Calculated properties

formula & symmetry & system & method & remark & result \\
\hline
sodium sulfhydrate & P2₁/m & - & DFT-PBEsol & - & minimum optical phonon frequency ω_min at the Γ point (imaginary modes negative) 74.98 cm⁻¹; mean electronic dielectric constant ε_∞ 3.501; orientationally averaged refractive index in the long-wavelength limit 1.871 \\
MgCu₂SnTe₄ & I4̄2m & - & DFT-PBEsol & doubtful: the gap is so narrow that the bands may be crossed or inverted & theoretical band gap 0.1 eV \\
Hg₂Zn₃Se₄Te & R3m & (0001) in-plane biaxial strain of +1%, no out-of-plane cell relaxation & DFT-r2SCAN & without LO-TO splitting & highest phonon wavenumber at q = 0 (without LO–TO splitting) 224 cm⁻¹ \\
BaPtSn₂Si & I4mm & - & mBEEF & - & electronic DOS in a window of about ±0.4 eV centered on the Fermi energy 0.306 states/eV per atom; energy of mixing ΔE_mix (reference states: BaPtSn₃ and BaPtSi₃, both in space group I4mm) 40.24 meV per atom \\